La3Cr3O8 (lanthanum chromium oxide) (Pmmm) by r2SCAN → formation energy -3.0 eV/atom
V4SeS8I4 (P4/nmm) by r2SCAN+rVV10 → crystal density 3.60 g/cm^3, energy relative to competing phases 20 meV atom⁻¹, cohesive energy (E_coh) 3.85 eV/atom
Ca2Y2BeN4 (calcium yttrium beryllium nitride) (P4/nmm) by diffusion Monte Carlo on cohesion (with LDA's fixed nodes) → atomisation energy per atom calculated with diffusion QMC 5.36 eV/atom
Zr2Ti2As3 (zirconium titanium arsenide) (I213) by r2SCAN (remark: the magnetic order is undecided) → maximum atomic magnetic moment μ_max 0.15 μ_B, spontaneous magnetization 0.03 T, unsigned degree of spin polarisation at E_F 20 %, E(lowest non-FM order) − E(FM) 0.0 meV per magnetic atom
Mn(SeO3)2 (P21/c) by r2SCAN+U → volume per atom 14 A^3/atom
LiOsWO6 (lithium osmium tungsten oxide) (P21/c) by r2SCAN+rVV10 → maximum atomic magnetic moment μ_max 0.75 μ_B, spontaneous magnetization 0.00 T, E(lowest non-FM order) − E(FM) -104 meV per magnetic atom
tetragonal BaWO4 by r2SCANh → volume per atom 17 A^3/atom
CsLi2Ba2MgF9 (P63/mmc), compare: mixture by LDA against the same mixture → energy above the competing phase assemblage in the local-density approximation 23 meV atom⁻¹
Fe6NiInH2 (Fm-3m) by r2SCAN → formation energy 0.1 eV/atom
K2MnVO4 (Pc) by r2SCAN+U → calculated smallest direct gap 1.24 eV
Y2SbO2 (I4/mmm) by r2SCAN → volume per atom 20 A^3/atom
Ti4Si2O11 (P-1) by r2SCAN → formation energy -3.1 eV/atom
Ta3Pt (Pm-3n) by PBE → crystal density 17.51 g/cm^3, energy relative to competing phases -52 meV atom⁻¹, cohesive energy (E_coh) 7.90 eV/atom, DOS(E_F) 1.36 per eV per atom
pyrophanite (MnTiO3) (R-3) by r2SCAN+U+rVV10 → crystal density 4.63 g/cm^3, energy relative to competing phases -41 meV atom⁻¹; vs experiment: density = 4.54 g/cm³ (pyrophanite, specific gravity of mineral)
LiLuO2 (lithium lutetium oxide) (I41/amd) by r2SCAN+rVV10 → magnetization M 0.0 Bohr magnetons per atom
ordered Mg0.25Zn0.75Se (P-4m2) by r2SCAN → volume per atom 24 A^3/atom